Relaxed structures from a DFT study of the reaction H2(g) + CH3* → H* + CH4(g) (exchange with a surface group; the molecule's H atom bonds to the surface group's C atom, and the rest of the molecule stays on the surface) at a surface In atom on otherwise clean InP(110)

They can include metastable forms and reference structures, such as a clean host or a free molecule. Learned potentials proposed many of the starting structures, and made any amorphous part.

A slab (CH18In30P30), relaxed in r2SCAN+rVV10 with the first 24 atoms held:
79
Lattice="12.4857 0 0 0 11.7716 0 0 0 25" pbc="T T F"
H 0 1.01 6
H 4.162 1.01 6
H 8.324 1.01 6
H 0 6.896 6
H 4.162 6.896 6
H 8.324 6.896 6
H 2.081 3.589 6.261
H 6.243 3.589 6.261
H 10.405 3.589 6.261
H 2.081 9.475 6.261
H 6.243 9.475 6.261
H 10.405 9.475 6.261
In 0 0 7.429
In 4.162 0 7.429
In 8.324 0 7.429
P 2.081 4.414 7.429
P 6.243 4.414 7.429
P 10.405 4.414 7.429
In 0 5.886 7.429
In 4.162 5.886 7.429
In 8.324 5.886 7.429
P 2.081 10.3 7.429
P 6.243 10.3 7.429
P 10.405 10.3 7.429
P -0.001 1.388 9.537
P 4.164 1.386 9.536
P 8.322 1.394 9.528
In 2.083 2.857 9.463
In 6.241 2.868 9.48
In 10.403 2.866 9.482
P 0.001 7.286 9.526
P 4.162 7.263 9.547
P 8.322 7.274 9.536
In 2.093 8.75 9.481
In 6.236 8.745 9.476
In 10.398 8.752 9.478
P 2.083 4.326 11.554
P 6.244 4.305 11.589
P 10.402 4.307 11.598
In 4.179 5.798 11.627
In 8.318 5.792 11.592
In 12.477 5.792 11.563
P 2.084 10.178 11.607
P 6.251 10.183 11.592
P 10.394 10.197 11.588
In 0.001 11.661 11.579
In 4.168 11.66 11.579
In 8.317 11.687 11.579
In 2.1 2.825 13.619
P 12.484 7.313 13.631
P 4.18 1.382 13.666
P 8.294 1.413 13.654
P 12.482 1.394 13.663
In 10.39 2.856 13.739
P 4.176 7.209 13.73
P 8.314 7.256 13.689
In 6.213 8.731 13.732
In 10.377 8.757 13.731
In 6.214 2.93 13.77
In 2.141 8.73 13.759
In 12.322 5.461 15.291
In 4.165 11.258 15.326
In 8.315 11.288 15.3
In 12.48 11.256 15.303
In 8.29 5.37 15.376
P 2.137 4.449 15.613
In 4.397 5.854 15.922
P 6.246 4.106 16.002
P 10.384 4.112 16
P 2.074 10.034 15.976
P 6.252 10.028 15.959
P 10.391 10.034 15.957
H 1.924 3.544 16.685
H 8.078 7.541 17.372
H 3.267 7.678 17.618
C 4.14 7.035 17.72
H 8.19 6.915 17.766
H 5.023 7.652 17.879
H 4.007 6.363 18.568

A slab (H14In30P30), relaxed in r2SCAN+rVV10 with the first 24 atoms held:
74
Lattice="12.4857 0 0 0 11.7716 0 0 0 25" pbc="T T F"
H 0 1.01 6
H 4.162 1.01 6
H 8.324 1.01 6
H 0 6.896 6
H 4.162 6.896 6
H 8.324 6.896 6
H 2.081 3.589 6.261
H 6.243 3.589 6.261
H 10.405 3.589 6.261
H 2.081 9.475 6.261
H 6.243 9.475 6.261
H 10.405 9.475 6.261
In 0 0 7.429
In 4.162 0 7.429
In 8.324 0 7.429
P 2.081 4.414 7.429
P 6.243 4.414 7.429
P 10.405 4.414 7.429
In 0 5.886 7.429
In 4.162 5.886 7.429
In 8.324 5.886 7.429
P 2.081 10.3 7.429
P 6.243 10.3 7.429
P 10.405 10.3 7.429
P 4.163 1.384 9.537
P 8.324 1.396 9.529
P 12.484 1.384 9.537
In 2.081 2.853 9.459
In 6.241 2.866 9.481
In 10.406 2.866 9.481
P 4.166 7.285 9.528
P 8.324 7.259 9.545
P 12.481 7.285 9.528
In 6.258 8.75 9.477
In 10.389 8.75 9.477
In 2.081 8.754 9.483
P 2.081 4.331 11.547
P 6.249 4.302 11.594
P 10.398 4.302 11.595
In 4.183 5.789 11.565
In 8.324 5.798 11.628
In 12.465 5.789 11.565
P 2.081 10.183 11.607
P 6.256 10.188 11.591
P 10.391 10.188 11.591
In 4.172 11.663 11.586
In 8.324 11.689 11.58
In 12.475 11.663 11.586
In 2.081 2.786 13.581
P 4.188 7.302 13.639
P 12.46 7.302 13.64
P 4.197 1.4 13.664
P 8.324 1.396 13.673
P 12.45 1.4 13.664
P 8.324 7.176 13.739
In 6.32 8.738 13.733
In 10.327 8.738 13.734
In 6.279 2.917 13.773
In 10.368 2.917 13.775
In 2.081 8.75 13.766
In 4.437 5.485 15.331
In 12.213 5.485 15.33
In 4.175 11.259 15.303
In 8.324 11.273 15.336
In 12.473 11.259 15.303
P 2.082 4.471 15.572
In 8.325 5.718 15.903
P 6.309 4.09 16.031
P 10.34 4.09 16.032
P 2.081 10.043 15.973
P 6.245 10.019 15.963
P 10.403 10.019 15.963
H 2.08 3.576 16.669
H 8.325 6.833 17.231
